First-principles data

r2SCAN+rVV10 predicts that Sc6HfZr2N6 (P-31m) has a V/N of 14.2 Å^3/atom.